Computed values

At the r2SCAN+rVV10 level, C$_9$H$_{21}$AuBr$_5$P in Cc shows a mean Bader charge (Au) of 0.35 e, a mean Bader charge (C) of -0.20 e, a mean Bader charge (P) of 1.84 e, a mean Bader charge (H) of 0.03 e and a mean Bader charge (Br) of -0.22 e. According to DFT-r2SCAN, VNi2Ru in I-4m2 has an absorption of a small sphere in water (400 to 700 nm) of 6.8 μm²/μm³ and an absorption of a small sphere in water (700 to 1350 nm) of 3.0 μm²/μm³. At the DFT-r2SCAN level, ScHfBi in I4/mmm shows a formation energy of -0.46 eV per atom. According to r2SCAN+U, Sr$_3$Ti$_2$NbO$_9$ in P$\bar{3}$m1 has a mean Bader charge (Sr) of 1.63 e, a mean Bader charge (Ti) of 2.29 e, a mean Bader charge (Nb) of 2.71 e and a mean Bader charge (O) of -1.35 e. At the DFT-r2SCAN level, Rb2SrP2O7 in C2/c shows a bulk modulus of 46 GPa. According to r2SCAN+U shifted to the HSE06 gap, monoclinic Bi₂NiO₆Ru in P2₁/c has a refractive index at long wavelengths of 2.65, an electronic permittivity of 7.04, a refractive index at 589 nm of 3.25, a birefringence at long wavelengths of 0.078, a birefringence at 589 nm of 0.319 and an onset of direct absorption at 1 per μm of 2.04 eV. At the GW (G0W0 from r2SCAN) level, Hg$_2$CdS$_3$ in Cmc2$_1$ shows a calculated band gap of 0.93 eV. According to DFT-r2SCAN, YIr$_2$Ga$_2$ in P4/nmm has a states at Fermi level with spin-orbit coupling of 0.43 per eV per atom. According to DFT-r2SCAN, Ag$_4$AuZn$_5$ in P4/mmm has an interband ε2 (3 eV) of 10 and an interband ε2 (5 eV) of 3.1. According to DFT-r2SCAN, CaPd$_2$Al in R$\bar{3}$m has a resistivity times mean free path along worst axis of 17.5 ×10⁻¹⁶ Ω m². According to DFT-r2SCAN, Ca$_3$Ni$_6$Sn$_5$ in Immm has a nearest neighbours (Ni–Sn) of 2.54 Å, a nearest neighbours (Ni–Ni) of 2.56 Å and a nearest neighbours (Ca–Ni) of 2.96 Å. At the DFT-r2SCAN level, YCu2Ga in P63/mmc shows an interband ε2 (0.5 eV) of 58, an interband ε2 (0.75 eV) of 32, an interband ε2 (1 eV) of 25, an interband ε2 (1.25 eV) of 15, an interband ε2 (1.5 eV) of 8.0 and an interband ε2 (2 eV) of 13. According to DFT-HSE06, RbKFeBr$_4$ in P$\bar{1}$ has a calculated band gap of 3.61 eV. According to DFT-r2SCAN, Rb$_4$BiPu$_3$O$_{12}$ in I4/mmm has a net spin moment (with spin-orbit coupling) of 4.71 μB per formula unit. At the r2SCAN+rVV10 level, C$_4$H$_5$N$_3$S in P2$_1$/c shows a distance to the next valence band of 0.00 eV. At the DFT-r2SCAN level, TaNiGe in P4/nmm shows a magnetic moment of 0.00 μB per atom.